- MgZn3Se4 (P-43m), Sn on Se's site, an ordered alloy: DD-RSH-CAM 300 K emission peak width (FWHM) for capture of a CBM electron by the +1 charge state 0.39 eV